DFT results

HfGeN2 (space group P4/mmm); r2SCAN meta-GGA; ρ: 9.867 g cm⁻³; average distance from each atom to its closest neighbor: 2.266 Å; cell length a: 3.205 Å; c-axis lattice parameter: 4.574 Å; mean Ge-site bond distance (CN = 6): 2.273 Å